Computed values

A vacancy of Zr in monoclinic ZrO2 [P21/c] (net spin 1 μB at charge -3 and 0 μB at charge -4) was studied in HISS (remark: one charge is never the lowest (negative U); this method missed its lab check), where its (3−/4−) charge transition level above the VBM equals 2.37 eV and its (3−/4−) charge transition level below the CBM equals 3.76 eV.
1T-PtSe2 (monolayer, free-standing), defect: Al adatom was studied in dielectric-dependent range-separated hybrid r2SCAN (remark: depends on the cell's size; the same atoms are lower as another defect; such values missed their lab check), where its (+/0) charge transition level above the VBM equals 0.82 eV, its donor ionization energy (+/0) equals 1.66 eV, its absolute (+1/0) transition level (vacuum level = 0) equals -5.63 eV, its acceptor ionization energy (0/−) equals 1.96 eV, its (0/−) charge transition level below the CBM equals 0.51 eV and its absolute (0/-1) transition level (vacuum level = 0) equals -4.48 eV.